Calculated properties

Q: What does r2SCAN give for SrMg$_{4}$Ag (space group Pmma)?
A: The cell volume per atom is 26.0 Å³ per atom.

Task: estimate the r2SCAN result for Mn$_{5}$Ga (11-1) (space group C2/m).
Answer: E$_{vac}$ − E$_{F}$ 3.81 eV

Task: estimate the r2SCAN+rVV10 result for Mo$_{3}$Co$_{3}$N (111) (space group Fd-3m).
Answer: γ$_{surf}$ 2.87 J/m^2

Q: What does HSE06 give for lanthanum orthotantalate (space group P4/nbm)?
A: The calculated bandgap energy is 5.92 eV.